Computed values

Formula & Symmetry & Method & Result \\
\hline
Tl$_{2}$Zr(PO$_{4}$)$_{2}$ & P$\bar{3}$, trigonal & r²SCAN & principal component of the electric field gradient at the phosphorus site -2.32 ×10²¹ V/m²; phosphorus electric field gradient (EFG) asymmetry parameter 0.00 \\
intermetallic Ni$_{2}$PtGa & P4/mmm, tetragonal & r²SCAN & principal component of the electric field gradient at the nickel site 1.06 ×10²¹ V/m²; nickel electric field gradient (EFG) asymmetry parameter 0.24; absolute value of the nuclear quadrupole coupling constant of nickel 4.14 MHz; maximum nickel nuclear quadrupole resonance (NQR) frequency 2.09 MHz; principal component of the electric field gradient at the gallium site 1.87 ×10²¹ V/m²; gallium electric field gradient (EFG) asymmetry parameter 0.00 \\
yttrium gallium garnet (Y$_{3}$Ga$_{5}$O$_{12}$) & Ia$\bar{3}$d, cubic & r²SCAN & principal component of the electric field gradient at the yttrium site -4.21 ×10²¹ V/m²; yttrium electric field gradient (EFG) asymmetry parameter 0.94; principal component of the electric field gradient at the oxygen site 5.89 ×10²¹ V/m²; oxygen electric field gradient (EFG) asymmetry parameter 0.64; absolute value of the nuclear quadrupole coupling constant of oxygen 3.64 MHz; maximum oxygen nuclear quadrupole resonance (NQR) frequency 1.02 MHz \\
intermetallic Au$_{5}$ZnGa & Cmcm, orthorhombic & r²SCAN & principal component of the electric field gradient at the zinc site 5.06 ×10²¹ V/m²; zinc electric field gradient (EFG) asymmetry parameter 0.41; absolute value of the nuclear quadrupole coupling constant of zinc 14.9 MHz; maximum zinc nuclear quadrupole resonance (NQR) frequency 4.34 MHz; principal component of the electric field gradient at the gallium site -8.17 ×10²¹ V/m²; gallium electric field gradient (EFG) asymmetry parameter 0.01 \\